According to PET-OMat-S (machine-learned potential), MoTaW2 (space group Immm) has an atomic volume of 16.5 Å3/atom.
According to MACE-MPA-0 (machine-learned potential), BiGa2Sb (space group I-42d) has an atomic volume of 31.2 Å3/atom.
According to HSE06 hybrid DFT, Ca4Fe4P4C3N (space group I4mm) has an atomic volume of 14.6 Å3/atom.
According to r2SCAN meta-GGA, ordered Hg0.5Zn0.5S0.75Te0.25 (space group P3m1) has an atomic volume of 24.7 Å3/atom.
According to r2SCAN+SOC, BaIrZr (space group P4/nmm) has an atomic volume of 28.2 Å3/atom.
At the r2SCAN meta-GGA level, Pd3V4 (space group P6/mmm) shows an atomic volume of 14.3 Å3/atom.
At the DFT (PBEsol) level, Sr4Cu4ScAl3N4 (space group I4mm) shows an atomic volume of 17.4 Å3/atom.
At the optB88-vdW level, CGa13N (space group R3m) shows an atomic volume of 20.3 Å3/atom.
At the r2SCAN meta-GGA level, SrPdAuAs2 (space group P4/nmm) shows an atomic volume of 20.9 Å3/atom.
At the DFT (PBEsol) level, ordered In0.6Ga0.4P (space group I-4m2) shows an atomic volume of 23.2 Å3/atom.
At the PET-OMat-S (machine-learned potential) level, Ag6Hf3Ti2Zr (space group Cmm2) shows an atomic volume of 19.0 Å3/atom.
At the DFT (PBEsol) level, ordered In0.75Ga0.25P (space group I-42m) shows an atomic volume of 24.0 Å3/atom.
According to DFT (PBEsol), ordered Hf5Mo0.5W0.5Cu2 (space group Cmmm) (remark: doubtful: the cells may differ in a second way, such as a distortion that only some of them made, so their differences needn't come from the stated change) has an atomic volume of 17.9 Å3/atom.
According to HSE06 hybrid DFT, ordered Sc0.2In0.2Ga0.2Al0.4N (space group C222_1) has an atomic volume of 12.3 Å3/atom.
According to PET-OMAD-S (machine-learned potential), BeTe5Zn4 (space group Cm) has an atomic volume of 26.8 Å3/atom.
According to HSE06+D3, At (space group Cmce) has an atomic volume of 47.9 Å3/atom.
According to SevenNet-l3i5 (machine-learned potential), Ti5Co4Cu (space group P4/mmm) has an atomic volume of 13.3 Å3/atom.
According to EAM (force field), AgAu3Pd20 (space group I4/mmm) has an atomic volume of 15.1 Å3/atom.
According to MACE-MPA-0 (machine-learned potential), Au5CuBi4 (space group I4) has an atomic volume of 23.3 Å3/atom.
At the PET-MAD-S 1.6 (machine-learned potential) level, Ca4MgSr (space group P4/mmm) shows an atomic volume of 41.5 Å3/atom.
According to r2SCAN meta-GGA, As2Ga5N2Sb (space group R3m) has an atomic volume of 19.0 Å3/atom.
According to PET-OMAD-S (machine-learned potential), InLaSc (space group P4/nmm) has an atomic volume of 28.7 Å3/atom.
At the r2SCAN meta-GGA level, Sc4SbTeSe2 (space group P2/m) shows an atomic volume of 22.8 Å3/atom.
At the PET-OMat-S (machine-learned potential) level, Se2Y3 (space group R-3c) shows an atomic volume of 27.4 Å3/atom.